According to DFT-HSE06, an O vacancy with 2 N in place of 2 O beside it near the interface of amorphous La2O3 on amorphous SiO2 (1.8 Å into the a-La2O3 from interface 1) (remark: one site in one model; a metastable level; involves a charge at which two N have bonded as N2 or its anion; a lower electronic state wasn't relaxed; the defect moves or rebonds away from this site; includes a wider rearrangement of the stack; an unsure charge correction; this method missed its lab check) has a transition level above valence band of amorphous La2O3 (+4/+3) of 2.76 eV.